{"compound": "InGaZnO4 in the amorphous state", "system": "H atom (neighbours Ga at 1.70 Å (which has 5 O), Zn at 1.79 Å (3 O); nearest O at 2.60 and 2.60 Å) at interstitial H (charge -1; as H on metal; nearest metals Ga at 1.7 Å, Zn at 1.8 Å, Ga at 2.9 Å, Zn at 2.9 Å and Ga at 3.2 Å)", "method": "r²SCAN", "remark": "such values missed their lab check, which had only other elements; a learned potential made the glass; usually not the lowest form at this charge", "NQCC C_Q for ²H [MHz]": 0.061, "electric-field-gradient (EFG) asymmetry η": 0.23}